clean p(2×2)-reconstructed Ge(100) surface with asymmetric dimers, SiH3Cl adsorbed, 1.28 nm² cell
functional: r2SCAN+rVV10
change in the cell's dipole moment on adsorption (positive if its positive end points outward): 0.23 e Å
zero-point correction to the adsorption energy: 0.02 eV
harmonic entropy of adsorption (250 °C, 1 bar): -132 J/(mol K)

bare W(110), hexanethiol adsorbed, 1.13 nm² cell
functional: r2SCAN+rVV10
change in the cell's dipole moment on adsorption (positive if its positive end points outward): 0.73 e Å
change in work function on adsorption: -1.18 eV
zero-point correction to the adsorption energy: 0.01 eV
harmonic entropy of adsorption (250 °C, 1 bar): -208 J/(mol K)

hydroxylated monoclinic ZrO2(-111), with 4.5 bridging OH per nm², butanethiol adsorbed, 1.33 nm² cell
functional: r2SCAN+rVV10
remark: includes a rearrangement of the surface
change in the cell's dipole moment on adsorption (positive if its positive end points outward): 0.12 e Å
zero-point correction to the adsorption energy: 0.02 eV
harmonic entropy of adsorption (250 °C, 1 bar): -185 J/(mol K)

amorphous HfO2 with 6.7 OH per nm², H2 adsorbed on a full inhibitor layer of acetylacetone (enol) (bound by Hacac + OH* → C5H7O2* + H2O; 3.3 per nm²), 1.19 nm² cell
functional: r2SCAN+rVV10
remark: one patch of a glass that a learned potential made
change in the cell's dipole moment on adsorption (positive if its positive end points outward): 0.01 e Å
zero-point correction to the adsorption energy: 0.09 eV
harmonic entropy of adsorption (250 °C, 1 bar): -92 J/(mol K)